Calculated properties

Task: estimate the r2SCAN meta-GGA result for hexagonal Cd1 Pb1 Se2 (P63mc, No. 186) ([11-20] axis strained uniaxially by -4.5%).
Answer: mean lateral strain ε_lat 1.432 %

Q: What does PET-OMat-S (machine-learned potential) give for rhombohedral Cu1 In1 S1 (R-3m, No. 166)?
A: The cell volume per atom is 23.6 Å³ per atom.

Task: estimate the SevenNet-0 (machine-learned potential) result for tetragonal Fe1 Ir3 Mn4 (I4/mmm, No. 139) (remark: without LO-TO splitting).
Answer: highest Γ-point phonon frequency 263 cm-1

Q: What does MACE-MPA-0+D3(BJ) (machine-learned potential) give for tetragonal Cd1 O4 Sn3 (I4mm, No. 107) (under 2 GPa pressure)?
A: The cell volume per atom is 16.6 Å³ per atom.

Task: estimate the HSE06 hybrid DFT result for monoclinic Au2 Hf1 S1 Se2 (C2/m, No. 12).
Answer: calculated band gap 1.14 eV

Task: estimate the HSE06 hybrid DFT result for Cs2Rb2KCuSb2 (R-3m) (+2% biaxial strain in the (10-10) plane, other dimensions held).
Answer: average nearest-neighbor distance ⟨d_NN⟩ 3.326 angstrom, minimum first-shell distance around K 3.919 angstrom and longest K–X distance (X = first-shell neighbor) 4.409 angstrom

Q: What does DFT (PBEsol) give for rhombohedral Mn2 S3 (R-3c, No. 167)?
A: The cell volume per atom is 14.5 Å³ per atom.

Task: estimate the r2SCAN meta-GGA result for monoclinic O8 Sr1 V3 (P21/m, No. 11) (remark: doubtful).
Answer: effective mass of electrons 2.77 m_0

Task: estimate the r2SCAN meta-GGA result for In2CaGe (Fm-3m).
Answer: cell volume per atom 25.4 Å³ per atom

Q: What does HSE06 hybrid DFT give for monoclinic Co1 Ga5 La1 Ni1 (C2/m, No. 12) (remark: doubtful: it includes the strain energy of another functional's geometry)?
A: The formation energy is -0.48 eV per atom.

Q: What does TPSS give for orthorhombic ordered Sn0.5Ge0.5O2 (Cmmm, No. 65) (biaxially strained by +2.4% in the (100) plane, cell otherwise fixed)?
A: The effective mass of electrons is 0.14 m_0.

Task: estimate the r2SCAN meta-GGA result for orthorhombic Ca1 Mg2 Ru1 (Cmcm, No. 63).
Answer: cell volume per atom 22.1 Å³ per atom

Task: estimate the DFT (PBEsol) result for KTlZn2P2 (P-3m1) (on the lattice of RbTlZn2P2).
Answer: elastic stiffness c33 46.88 GPa, elastic stiffness c44 15.81 GPa, Hill-averaged Poisson ratio 0.232, v_L (polycrystal) 3.822 km/s, isotropic aggregate V_S 2.259 km/s and Θ_D (elastic) 258.1 K

Task: estimate the DFT (PBEsol) result for tetragonal Co1 Ga4 La2 Ru3 (P-4m2, No. 115).
Answer: incompressibility 117 GPa

Q: What does HSE06+D3 give for triclinic C10H15N3O8 (P1, No. 1)?
A: The lattice parameter a is 5.264 angstrom, the b-axis length is 7.640 angstrom, the c-axis lattice parameter is 8.365 angstrom, the mass density is 1.655 g/cm3 and the average nearest-neighbor distance ⟨d_NN⟩ is 1.103 angstrom.

Task: estimate the DFT (PBEsol) result for orthorhombic B4 Mn1 (Immm, No. 71) (biaxially strained by +2.4% in the (100) plane, cell otherwise fixed).
Answer: magnetic moment 0.11 μB per atom

Q: What does DFT (PBEsol) give for monoclinic Au1 Cu3 Pd1 (Cm, No. 8) (under 8 GPa pressure)?
A: The density of states N(E) averaged over approximately E_F ± 0.2 eV is 0.317 states/eV per atom.

Q: What does SCAN give for hexagonal Ga1 Mg7 (P-6m2, No. 187) (same cell size and shape as Mg7Sn) (remark: doubtful)?
A: The density of states N(E) averaged over approximately E_F ± 0.2 eV is 0.383 states/eV per atom.

Task: estimate the DFT-LDA result for cubic Ag1 In4 Ni3 (Im-3m, No. 229) (shear strain of +1.5% between the [001] and [110] directions).
Answer: density of states N(E) averaged over approximately E_F ± 0.2 eV 0.391 states/eV per atom

Task: estimate the TASK result for monoclinic Sn1 Te4 Y2 (Cm, No. 8).
Answer: calculated minimum direct band gap 1.420 eV

Q: What does DFT (PBEsol) give for trigonal Au1 Pd1 Sb2 (P-3m1, No. 164) (under 2 GPa pressure)?
A: The cell volume per atom is 21.3 Å³ per atom.

Task: estimate the DFT-LDA result for Ag2CO3 (P21/m) (+1% uniaxial strain along [001]).
Answer: calculated minimum direct band gap 1.248 eV

Task: estimate the PET-OMat-S (machine-learned potential) result for orthorhombic Ag1 S2 Y1 (Amm2, No. 38) (remark: without LO-TO splitting).
Answer: highest Γ-point phonon frequency 331 cm-1

Q: What does DFT (PBEsol) give for tetragonal Cd1 Hf2 Mo1 (P4/mmm, No. 123) (same cell size and shape as Hf2MoIn)?
A: The incompressibility is 123 GPa.